Calculated properties

- N-site O at the (11-21) twin boundary in TaN (WC structure type), ground-state solute position, one solute per 0.66 nm² of boundary: DFT (r2SCAN) distance from the O solute to the nearest Ta atom 2.15 angstrom, distance from the O solute to the nearest N atom 2.79 angstrom, Bader charge of the O solute -1.33 e, O solute Voronoi volume 11.8 Å^3